First-principles data

1. gaseous Sn(O2CH), name: (formato)tin: binary-encounter-Bethe (BEB) theory on Hartree-Fock orbitals with an ωB97M-V threshold (remark: not checked against measurements) total electron-impact ionization cross section at 50 eV 8.05 Å², total electron-impact ionization cross section at 70 eV 8.40 Å², total electron-impact ionization cross section at 100 eV 8.14 Å², total electron-impact ionization cross section at 200 eV 6.50 Å², total electron-impact ionization cross section at 500 eV 3.87 Å², total electron-impact ionization cross section at 1000 eV 2.36 Å²
2. gaseous HfClBr2, name: dibromochlorohafnium: binary-encounter-Bethe (BEB) theory on Hartree-Fock orbitals with an ωB97M-V threshold (remark: not checked against measurements; Hartree-Fock's electronic state may differ from DFT's) total electron-impact ionization cross section at 50 eV 14.3 Å², total electron-impact ionization cross section at 70 eV 14.7 Å², total electron-impact ionization cross section at 100 eV 13.8 Å², total electron-impact ionization cross section at 200 eV 10.5 Å², total electron-impact ionization cross section at 500 eV 5.99 Å², total electron-impact ionization cross section at 1000 eV 3.58 Å²
3. gaseous Nb(NtBu)Br, name: bromo(tert-butylimido)niobium: binary-encounter-Bethe (BEB) theory on Hartree-Fock orbitals with an ωB97M-V threshold (remark: not checked against measurements; Hartree-Fock's electronic state may differ from DFT's) total electron-impact ionization cross section at 50 eV 20.6 Å², total electron-impact ionization cross section at 70 eV 21.5 Å², total electron-impact ionization cross section at 100 eV 20.7 Å², total electron-impact ionization cross section at 200 eV 16.2 Å², total electron-impact ionization cross section at 500 eV 9.40 Å², total electron-impact ionization cross section at 1000 eV 5.68 Å²
4. gaseous Mo(NtBu)F, name: (tert-butylimido)fluoromolybdenum: binary-encounter-Bethe (BEB) theory on Hartree-Fock orbitals with an ωB97M-V threshold (remark: not checked against measurements; Hartree-Fock's electronic state may differ from DFT's) total electron-impact ionization cross section at 50 eV 15.8 Å², total electron-impact ionization cross section at 70 eV 17.1 Å², total electron-impact ionization cross section at 100 eV 17.0 Å², total electron-impact ionization cross section at 200 eV 14.0 Å², total electron-impact ionization cross section at 500 eV 8.42 Å², total electron-impact ionization cross section at 1000 eV 5.16 Å²
5. gaseous BaCl, name: barium monochloride: binary-encounter-Bethe (BEB) theory on Hartree-Fock orbitals with an ωB97M-V threshold (remark: not checked against measurements; too low, as an outer core shell is left out) total electron-impact ionization cross section at 50 eV 9.87 Å², total electron-impact ionization cross section at 70 eV 9.12 Å², total electron-impact ionization cross section at 100 eV 7.98 Å², total electron-impact ionization cross section at 200 eV 5.52 Å², total electron-impact ionization cross section at 500 eV 2.93 Å², total electron-impact ionization cross section at 1000 eV 1.71 Å²
6. gaseous Mo(NH2)2, name: diamidomolybdenum: binary-encounter-Bethe (BEB) theory on Hartree-Fock orbitals with an ωB97M-V threshold (remark: not checked against measurements; Hartree-Fock's electronic state may differ from DFT's) total electron-impact ionization cross section at 50 eV 10.2 Å², total electron-impact ionization cross section at 70 eV 10.7 Å², total electron-impact ionization cross section at 100 eV 10.4 Å², total electron-impact ionization cross section at 200 eV 8.33 Å², total electron-impact ionization cross section at 500 eV 4.94 Å², total electron-impact ionization cross section at 1000 eV 3.00 Å²
7. gaseous TaCl3, name: tantalum trichloride: binary-encounter-Bethe (BEB) theory on Hartree-Fock orbitals with an ωB97M-V threshold (remark: not checked against measurements; Hartree-Fock's electronic state may differ from DFT's; a ground state's spin is unsure; spin-contaminated) total electron-impact ionization cross section at 50 eV 13.1 Å², total electron-impact ionization cross section at 70 eV 13.6 Å², total electron-impact ionization cross section at 100 eV 13.1 Å², total electron-impact ionization cross section at 200 eV 10.2 Å², total electron-impact ionization cross section at 500 eV 5.87 Å², total electron-impact ionization cross section at 1000 eV 3.53 Å²
8. gaseous GeH(NH2)2, name: diamidohydridogermanium: binary-encounter-Bethe (BEB) theory on Hartree-Fock orbitals with an ωB97M-V threshold (remark: not checked against measurements) total electron-impact ionization cross section at 50 eV 8.61 Å², total electron-impact ionization cross section at 70 eV 8.98 Å², total electron-impact ionization cross section at 100 eV 8.64 Å², total electron-impact ionization cross section at 200 eV 6.75 Å², total electron-impact ionization cross section at 500 eV 3.91 Å², total electron-impact ionization cross section at 1000 eV 2.36 Å²